When interstitial B in Ta2AlC (P63/mmc) (most stable site, B takes a site of C and pushes that atom out, B next to 6 Ta, host C displaced off the lattice sites) is calculated with r2SCAN, the Bader charge of B is -1.62 e and the Bader volume of B is 11.0 Å³.